DFT results

Within r2SCAN, NaICl2 (space group C2/c) is found to have an energy of formation of -1.18 eV/atom.
Within TPSS, Ga2Al3As5 (space group R3m) (remark: doubtful: it includes the strain energy of another functional's geometry) is found to have an energy of formation of -0.43 eV/atom.
Hf2Nb5VS12 (space group P1) was studied in r2SCAN, where its energy of formation equals -1.29 eV/atom.
Within SevenNet-l3i5 (machine-learned potential), Li2ScRhO4 (space group P2/m) is found to have an energy of formation of -2.10 eV/atom.
Within r2SCAN, In3Ga (space group Pm-3m) is found to have an energy of formation of 0.08 eV/atom.
Within r2SCAN+rVV10, GeAlGaO4 (space group Cc) is found to have an energy of formation of -2.22 eV/atom.
Within PET-OMat-S (machine-learned potential), Co2NiSn2 (space group R3m) is found to have an energy of formation of 0.15 eV/atom.
Nb2WVC4 (space group P3m1) was studied in r2SCAN, where its energy of formation equals -0.20 eV/atom.
chalcopyrite MgSiN2 was studied in PET-MAD-S 1.6 (machine-learned potential), where its energy of formation equals -1.36 eV/atom.
Ba3OTe2 (space group P-3m1) was studied in MACE-MPA-0 (machine-learned potential), where its energy of formation equals -1.91 eV/atom.
Within PBEsol, Ba3SnO (space group Imma) is found to have an energy of formation of -1.50 eV/atom.
ZrCu6Al (space group P4/mmm) was studied in rMS-RPBEl, where its energy of formation equals -0.08 eV/atom.
In experiments on AlAsO4 (P3121), the formation enthalpy is -1431.1 kJ/mol (298.15 K). AlAsO4 (space group P2/c) was studied in r2SCAN, where its energy of formation equals -2.14 eV/atom.
Within optB88-vdW, PdAuAgCu (space group P4mm) is found to have an energy of formation of -0.09 eV/atom.
Within HSE06, ScAlTe3 (space group P2_1/m) is found to have an energy of formation of -0.94 eV/atom.
AgCuHgSiSe4 (space group I-4) was studied in PBEsol, where its energy of formation equals -0.25 eV/atom.
MgRhPtAu (space group Pmmm) was studied in vdW-DF-cx (remark: doubtful: it includes the strain energy of another functional's geometry), where its energy of formation equals -0.33 eV/atom.
Zn2SCl2 (space group P-3m1) was studied in SevenNet-0+D3(BJ) (machine-learned potential), where its energy of formation equals -1.02 eV/atom.
Cd2SnSiBi4 (space group I-4) was studied in PBEsol, where its energy of formation equals 0.18 eV/atom.
Ta2CN (space group P3m1) was studied in MACE-MPA-0 (machine-learned potential), where its energy of formation equals -0.46 eV/atom.
SrMgSi (space group P4_2/mmc) was studied in PBEsol, where its energy of formation equals -0.10 eV/atom.
Within PET-OMAD-S+D3(BJ) (machine-learned potential), YAgSe2 (space group P-3m1) is found to have an energy of formation of -1.19 eV/atom.
Within LDA, Ti3AgN2 (space group P6_3/mmc) (remark: doubtful: it includes the strain energy of another functional's geometry) is found to have an energy of formation of -1.51 eV/atom.
Cs2CaTe2 (space group Ibam) was studied in r2SCAN+D3(BJ)-ATM, where its energy of formation equals -1.50 eV/atom.
CsRbLi2Zn2S4 (space group C2) was studied in optB88-vdW, where its energy of formation equals -1.28 eV/atom.
Within PET-OMat-S (machine-learned potential), Al4PAs3 (space group Amm2) is found to have an energy of formation of -0.51 eV/atom.
Within MACE-MPA-0 (machine-learned potential), K2Ag2SeTe (space group P-6m2) is found to have an energy of formation of -0.68 eV/atom.
LaYPdZn (space group Amm2) was studied in r2SCAN, where its energy of formation equals -0.58 eV/atom.
Within optPBE-vdW, Al2In2N2PAs (space group Cm) is found to have an energy of formation of -0.29 eV/atom.
Within MACE-MPA-0 (machine-learned potential), CaAlGaSe4 (space group Ama2) is found to have an energy of formation of -1.11 eV/atom.
As measured, Ni2B (tetragonal, I4/mcm) has a formation enthalpy of -63.8 kJ/mol (298 K). Ni2B (space group C2/m) was studied in HSE06, where its energy of formation equals -0.22 eV/atom.
Within PBEsol, Au2GaAlO4 (space group P-6m2) is found to have an energy of formation of -1.57 eV/atom.